Computed values

Crystal & Case & Theory & Remark & E_seg relative to a substitutional site in bulk CoSi2 (negative if bound) [eV] \\
\hline
Sb substituting for Si at the Σ9 (221)[1-10] symmetric tilt grain boundary in fluorite CoSi2 & solute replacing Si at 2.8 Å from the GB plane, coverage of 1 atom per 1.27 nm² & r²SCAN & not checked against measurements & 0.05 \\
C_Si at the CoSi2(111) (Si-terminated)/TaN(0001) (WC-type, N-terminated) coincidence interface & substituting on the most compressed Si site, one solute atom per 0.86 nm², matched at 7:12 surface cells, rotated by 10.9°, TaN strained by -2.2% and -2.2% & r²SCAN & not checked against measurements; an idealized interface, with no sites tried inside the TaN; a lower structure may exist; the clean interface may be only metastable; the solute relaxes over 1 Å off that site & -1.03 \\